First-principles data

compound, symmetry, system, functional, remark, result
Si, -, "interstitial S (S_i) diffusion, diamond-cubic, neutral", CCSD(T) embedded in RPA+, -, barrier to long-range migration in 3D 1.53 eV
TiO2, -, "interstitial Fe (Fe_i) diffusion, rutile, +3 charge state, unpaired electrons: 3", HSE06, "The test that the top is a first-order saddle didn't settle; If the spin changes on the way, to 5 unpaired electrons, the barrier in r2SCAN could be as low as 0.20 eV; In HSE06 the form with 5 unpaired electrons is 0.30 eV lower, and its own barrier is 0.24 eV; this method missed its lab check", migration energy Em parallel to [0 0 1] 0.71 eV
BAs, -, "interstitial S (S_i) diffusion, zinc-blende, neutral", CCSD(T) embedded in RPA+, "The region's orbitals weren't clearly set apart from the rest in both structures, so the two regions may not be alike; this method missed its lab check", barrier to long-range migration in 3D 1.12 eV
HfO2, -, "interstitial As (As_i) diffusion, monoclinic, -1 charge state", HSE06, this method missed its lab check, migration energy within the (1 0 0) plane 1.75 eV
cubic ZnTe, "F-43m, cubic", "interstitial Sn (Sn_i) diffusion, zinc-blende, +2 charge state", HSE06, -, E_mig for 3D diffusion 1.01 eV
Y3Al5O12, -, "N migration by the vacancy mechanism, garnet, on O's site, paired with a vacancy of O, charge -1", HSE06, At the highest saddle the closed shell isn't the lowest electronic state; this method missed its lab check, migration energy Em parallel to [1 -1 -1] 3.50 eV
ZrO2, P21/c, "Ti migration by the interstitial mechanism, monoclinic, charge +2", r2SCAN, "If the spin changes on the way, to 2 unpaired electrons, the barrier in HSE06 could be as low as 2.35 eV", E_mig along [1 0 1] 2.60 eV; upper bound for the barrier height of long-range 3-D migration 2.84 eV
BN, -, "interstitial Cl (Cl_i) diffusion, hexagonal, -1 charge state", HSE06, this method missed its lab check, migration energy within the (0 0 1) plane 0.27 eV
tetragonal SnO2, "P42/mnm, tetragonal", "interstitial N (N_i) diffusion, rutile, +1 charge state, unpaired electrons: 2", HSE06, "If the spin changes on the way, to 0 unpaired electrons, the barrier in r2SCAN could be as low as 1.06 eV; If the spin changes on the way, to 0 unpaired electrons, the barrier in HSE06 could be as low as 1.03 eV", E_mig along [1 -1 0] 1.74 eV
monoclinic Sn3O4, "P21/c, monoclinic", "O vacancy (V_O) diffusion, ion charge: -2, path: the easiest", r2SCAN+rVV10 on a learned potential's paths, -, migration barrier 0.76 eV
cubic double perovskite Sr2AlNbO6, -, "O vacancy (V_O) diffusion, ion charge: -2, path: the easiest", HSE06 on a learned potential's paths, -, migration barrier 0.77 eV
monoclinic Ga2O3, "C2/m, monoclinic", "migration of the S_O–V_O pair, β-phase, neutral", r2SCAN, -, E_mig along [0 1 0] 3.37 eV; peak energy of the highest guest-atom jump 3.24 eV; upper limit of the migration energy within the (0 0 1) plane 4.10 eV; upper bound for the barrier height of long-range 3-D migration 4.19 eV
cubic HfMo2, "Fd-3m, cubic", "Mo vacancy (V_Mo) diffusion, path: the easiest", r2SCAN on a learned potential's paths, -, migration barrier 1.31 eV
monoclinic Ga7BN8, "Cm, monoclinic", "Ga vacancy (V_Ga) diffusion, ion charge: 3, path: the easiest", HSE06 on a learned potential's paths, -, migration barrier 1.80 eV
ZnS, F-43m, "Br migration by the interstitial mechanism, zinc-blende, charge -1", r2SCAN, -, E_mig for 3D diffusion 0.39 eV
MoS2, -, "interstitial Cl (Cl_i) diffusion, bulk 2H, -1 charge state", r2SCAN, "r2SCAN's barrier changed by -0.26 eV from the smaller supercell to the larger, so it may not be converged in the cell's size; this method missed its lab check", migration energy within the (0 0 1) plane 1.15 eV
Y2O3, -, "interstitial As (As_i) diffusion, bixbyite, +3 charge state", r2SCAN, this method missed its lab check, barrier to long-range migration in 3D 2.00 eV
BeO, -, "interstitial H (H_i) diffusion, wurtzite, +1 charge state", r2SCAN, this method missed its lab check, migration energy within the (0 0 1) plane 0.72 eV
SiC, -, "N migration by the interstitial mechanism, 3C, charge +1, unpaired electrons: 2", HSE06, "If the spin changes on the way, to 0 unpaired electrons, the barrier in r2SCAN could be as low as 1.42 eV; If the spin changes on the way, to 0 unpaired electrons, the barrier in HSE06 could be as low as 1.19 eV; this method missed its lab check", barrier to long-range migration in 3D 2.71 eV
SrTiO3, -, "interstitial B (B_i) diffusion, tetragonal, +3 charge state", r2SCAN, this method missed its lab check, barrier to long-range migration in 3D 1.87 eV
AlN, -, "interstitial Ag (Ag_i) diffusion, wurtzite, +1 charge state", r2SCAN, this method missed its lab check, migration energy within the (0 0 1) plane 0.91 eV
In2O3, -, "interstitial Mo (Mo_i) diffusion, bixbyite, +3 charge state, unpaired electrons: 3", RPA+ on HSE06's orbitals, "At the lowest form or the saddle a carrier is only weakly bound, and spreads over much of the supercell; r2SCAN's value in the smaller cell, where this and the later corrections are taken, differs from the larger cell's by 0.21 eV; HSE06's own value at that k-point differs by 0.55 eV from that with the cell's usual sampling, so the defect's levels disperse or its state differs; The program warned of gap_may_close; this method missed its lab check", barrier to long-range migration in 3D 2.52 eV
ordered Hf0.5Zr0.5O2, -, "interstitial C (C_i) diffusion, ordered ferroelectric, -2 charge state", HSE06, this method missed its lab check, migration energy Em parallel to [1 0 0] 1.45 eV
ScAlN2, Pmc21, "N migration by the interstitial mechanism, path: the easiest", r2SCAN on a learned potential's paths, -, migration barrier 1.34 eV
Al2O3, -, "interstitial Na (Na_i) diffusion, θ-phase, +1 charge state", HSE06, this method missed its lab check, migration energy Em parallel to [0 1 0] 0.34 eV
chalcopyrite AgAlSe2, -, "interstitial Ag (Ag_i) diffusion, ion charge: 1, path: the easiest", r2SCAN on a learned potential's paths, -, migration barrier 0.04 eV
cubic Sc2O3, "Ia-3, cubic", "interstitial Cr (Cr_i) diffusion, bixbyite, +3 charge state, unpaired electrons: 3", r2SCAN, "r2SCAN's barrier changed by -0.40 eV from the smaller supercell to the larger, so it may not be converged in the cell's size", E_mig for 3D diffusion 2.23 eV
Ge, -, "interstitial Ca (Ca_i) diffusion, diamond-cubic, +2 charge state", HSE06, -, barrier to long-range migration in 3D 1.46 eV
HfSiO4, -, "interstitial Au (Au_i) diffusion, zircon-type, +1 charge state", CCSD(T) embedded in RPA+, this method missed its lab check, migration energy Em parallel to [0 0 1] 0.12 eV
cubic AlAs, "F-43m, cubic", "interstitial Br (Br_i) diffusion, zinc-blende, -1 charge state", HSE06, -, E_mig for 3D diffusion 0.74 eV
cubic NdOs4Sb12, "Im-3, cubic", "Nd vacancy (V_Nd) diffusion, path: the easiest", r2SCAN on a learned potential's paths, -, migration barrier 3.62 eV
MgO, Fm-3m, "Pt migration by the interstitial mechanism, rock-salt, charge +2", r2SCAN, -, E_mig for 3D diffusion 0.80 eV